Ba2MgGa2P4 [C2/m, #12]
functional: r2SCAN
quadrupole coupling size (Mg): 14.4 MHz
highest NQR line (Mg): 4.33 MHz
field gradient Vzz (Ga): -5.92 ×10²¹ V/m²
field gradient's asymmetry (Ga): 0.90
quadrupole coupling size (Ga): 24.5 MHz
highest NQR line (Ga): 13.8 MHz